| compound | space group | system | method | remark | result |
|---|---|---|---|---|---|
| PtK2As2 | Cmcm | (100) surface plane | DFT-r2SCAN | perhaps lowered by a distortion | surface energy 0.33 J/m2 |
| Zn2Cu9Sr | I41/amd | wavelength: 633, thickness: 10 | DFT-PBEsol | - | least plasma energy over polarisations 4.16 eV; ratio of the second-greatest to the greatest of the three principal plasma energies 0.81; reflectance at 633 nm 78 %; plasmonic quality −ε1/ε2 at 633 nm 1.81; lightness L* 85; redness a* 6 |
| sillenite ZnBi12O20 | - | - | r²SCAN, with independent particles | - | film's extinction coefficient k at 365 nm 0.33; film's refractive index n at 365 nm 2.93 |
| SnPb4TeS4 | R3m | - | r²SCANh | - | net magnetic moment 0.00 μB/atom |